Computed values

## Al₃As₂Sb [I4̄m2], neutral Al self-interstitial, 30-atom host supercell, chemical potentials taken from the elemental phases
PBEsol results
formation energy E_f: 2.2 eV

## KFeSe2 [C2/c], neutral Fe vacancy, 32-atom cell, from the pure elements
RPBE results
remark: doubtful: it includes the strain energy of another functional's geometry
formation energy E_f: 2.3 eV